{"formula": "a free-standing (111) film of 3 cation layers cut from polar orthorhombic (Pca21) Hf0.5Zr0.5O2", "case": "polar axis c, Hf and Zr in alternate planes, with 1 × (F⁻ added on the positive face and O replaced by F on the negative face) per 45 Å² cell", "xc": "r2SCAN+rVV10", "remark": "not checked against measurements; the k-mesh can miss a band edge", "χ (bulk CBM, P⁺ surface) [eV]": 3.13, "χ (bulk CBM, P⁻ surface) [eV]": 2.75}
{"formula": "freestanding (111)-oriented nonpolar Pbcn HfO2 thin film with a thickness of 8 cation layers", "case": "indices based on a 4.9 × 5.7 × 5.2 Å unit cell, bare surfaces", "xc": "one-shot HSE06 on r2SCAN+rVV10 orbitals and geometries", "remark": "not checked against measurements; the k-mesh can miss a band edge", "χ (bulk CBM, two-surface average) [eV]": 2.03}